* reaction [MoO₄]²⁻ + C₆H₆O₃ ⇌ [MoO₃(C₆H₅O₃)(OH)]²⁻ in aqueous solution, ligand, in any protonation state: maltolate: DLPNO-CCSD(T)/CBS//B3LYP-D4 plus ωB97M-V/SMD solvation with no outer waters (remark: not checked against measurements, and ωB97M-V/SMD's mean absolute error on binding constants is 9.3 log units) log10 of the equilibrium constant at 25 °C -3.8
* InGaZnO₄ (R3m) with [Br_O] = 7.7×10²⁰ cm⁻³ (1.56% of all O sites), Ga, Zn in separate layers, ordered array of neutral dopants, site adjacent to 1 Ga and 3 Zn atoms, undoped-host r2SCAN cell, SOC off: TASK on r²SCAN geometries (remark: the same calculation in HSE06 missed its lab check) rise of the absorption edge (undoped host with as many electrons in rigid bands) 0.922 eV, optical effective mass (undoped host with as many electrons in rigid bands) 0.402 m_e, unscreened plasma energy (undoped host with as many electrons in rigid bands) 1.62 eV
* W [Im-3m], step along [-111] on the (211) surface, unreconstructed, one layer high, from the vicinal (312) surface with terraces 6.7 Å wide, for the W atom with 8 neighbours within 3.28 Å: DFT-PBEsol outward displacement from the bulk site (normal to the vicinal surface) -0.18 Å, mean change in its bond lengths from the bulk -2.6 %, centre of its occupied d states (relative to the Fermi level) -2.21 eV
* TiN(100) (clean surface), C atom (bonded to O and S, and to N of the surface) of intact adsorbed COS, θ = 0.86 nm⁻²: r²SCAN ΔSCF on r²SCAN+rVV10 geometries (remark: not checked against measurements) core-level C 1s binding-energy shift (relative to C bonded to O and S in gaseous COS, after adding the adsorbate-free surface's work function) -5.77 eV, initial-state part of the C 1s shift (relative to C bonded to O and S in gaseous COS, after adding the adsorbate-free surface's work function) -1.37 eV, final-state (screening) part of the C 1s shift (relative to C bonded to O and S in gaseous COS, after adding the adsorbate-free surface's work function) -4.40 eV
* hydroxylated m-HfO₂(1̄11) (2.3 terminal OH nm⁻², 2.3 bridging OH nm⁻²), reaction O-H* + VOCl3 → O-VOCl2* + HCl (first ligand exchange), 1.31 nm² simulation cell: RPBE//r²SCAN+rVV10 (remark: r2SCAN+rVV10 missed its lab check on barriers; a lower path may exist; the path ends above the lowest product, and the step's own rise may be far lower; the products lie above the transition state; the saddle covers only part of the step; the saddle may be that of another motion) overall barrier (largest rise from any state to a later one, desorption included) 0.40 eV
* amorphous indium gallium zinc oxide with an atomic ratio of In:Ga:Zn = 1:2:1, Ga atom (neighbours O at 1.83, 1.83, 1.87 and 1.90 Å; nearest metal Ga at 3.10 Å), defect-free, melt-quenched sample 5: DFT-r2SCAN (remark: not checked against measurements; a learned potential made the glass) initial-state Ga 1s binding-energy shift (relative to its element's mean in the defect-free film) 0.20 eV
* hydroxylated monoclinic ZrO₂(1̄11) surface (4.5 bridging OH/nm²), C atom (bonded to H, 2 C and Ru; one of 5 alike) of intact adsorbed RuCpEt(CO)2, θ = 0.75 nm⁻²: PBEsol ΔSCF on r²SCAN+rVV10 geometries (remark: not checked against measurements) core-level C 1s binding-energy shift (relative to C bonded to H, 2 C and Ru in gaseous RuCpEt(CO)2) -0.42 eV
* InAlP₂ (P-4m2) with Te replacing 3.12% of the P atoms, i.e. 6.8×10²⁰ Te atoms per cm³, non-SOC calculation, ordered alloy host at its undoped r2SCAN lattice constants, periodic neutral impurity array: HSE06 on r²SCAN geometries (remark: not checked against measurements; the sampled k-points may miss some valleys) Fermi level above the conduction band edge 0.305 eV
* oxygen-vacancy–fluorine complex near the interface of a-Al₂O₃-capped β-Ga₂O₃(2̄01), 5.0 Å from interface 1 on the amorphous Al₂O₃ side: DFT-HSE06 (remark: one site in one model; a lower structure may be missing; not checked against measurements) binding energy (positive if bound) relative to a free F atom (Fermi level at the VBM of β-Ga2O3) 2.05 eV, binding energy (positive if bound) relative to a free F atom (Fermi level at mid-gap of β-Ga2O3) 4.14 eV, binding energy (positive if bound) relative to a free F atom (Fermi level at the CBM of β-Ga2O3) 6.24 eV
* CHC(C)O adsorbate on Ir(100): RPBE//rev-vdW-DF2 (remark: the same calculation in rev-vdW-DF2 missed its lab check) formation energy (against CH4(g), H2O(g) and H2(g)) 4.62 eV
* bulk GaP (F-43m) in which 1.56% of the phosphorus sites are occupied by sulfur (impurity density 3.9×10²⁰ cm⁻³), neutral dopants arranged periodically, fixed undoped r2SCAN cell, without spin-orbit interaction: TASK on r²SCAN geometries (remark: the same calculation in HSE06 missed its lab check) theoretical change in the band gap (undoped host with as many electrons in jellium) -0.013 eV
* CuAu-I ordered InGaAs₂ [P4̄m2], substitutional Te impurity at the As site paired with an In-site vacancy, chemically ordered alloy, most stable configuration at every charge state: DFT-HSE06 (remark: the spin is unsure; not checked against measurements) transition level above valence band (0/-1) 0.23 eV, pressure coefficient of the transition level's height above the valence band (0/-1) -29 meV/GPa, pressure coefficient of the transition level's depth below the conduction band (0/-1) 132 meV/GPa
* Ta2N [P-3m1], free-standing 0.79 nm diameter [0001] nanowire, 18 atoms per repeat, as Ta12N6, 300 K, current along the wire: RPBE on rescaled r²SCAN geometries (remark: not checked against measurements) ballistic conductance (Fermi level shifted by -0.2 eV) 1.23 G₀, ballistic conductance (Fermi level shifted by -0.1 eV) 1.29 G₀, ballistic conductance (Fermi level shifted by +0.1 eV) 1.42 G₀, ballistic conductance (Fermi level shifted by +0.2 eV) 1.86 G₀
* reaction Hf(N(CH3)2)* → Hf(CH3NCH2)* + H* on Si-terminated HfSi(210) (axes b < c < a): harmonic transition-state theory on r²SCAN+rVV10//rev-vdW-DF2 (remark: the same calculation in rev-vdW-DF2 missed its lab check on barriers; the barrier may be too low, as DFT didn't follow the whole path) log10 of the forward rate constant in s⁻¹ (200 °C) 5.6, log10 of the forward rate constant in s⁻¹ (300 °C) 7.1, log10 of the forward rate constant in s⁻¹ (400 °C) 8.1, log10 of the backward rate constant in s⁻¹ (300 °C, per site at unit coverages) 7.3
* amorphous Ga-Zn oxide (Ga:Zn = 1:2), Zn atom (bonded to 4 O; 3.37 Å from the defect) at an O vacancy (charge 0; the missing O was bonded to 1 Ga and 3 Zn; nearest metals Zn at 1.4 Å, Ga at 1.7 Å, Zn at 1.9 Å, Zn at 2.4 Å and Zn at 3.4 Å): DFT-r2SCAN (remark: such values missed their lab check; a learned potential made the glass) quadrupole coupling C_Q of ⁶⁷Zn -13.4 MHz, field-gradient asymmetry η 0.74
* oxidation of GeH₂F–SiH₃ (SiGe model cluster) at the Ge–Si bond by CH3COOOH(aq), 3 additional explicit water molecules, 1 M etchant, stepwise oxidation: ωB97M-V/SMD//B3LYP-D4 (remark: this method missed its lab check; the change with temperature is unreliable; ωB97M-V's barriers for Ge and SiGe are far above those from measured etch rates) Gibbs energy barrier at 80 °C (largest rise from the reactants or any minimum reached first) 101.9 kJ/mol, log10 of the Eyring rate per bond in s⁻¹ (80 °C, 1 mol/L of etchant) -2.2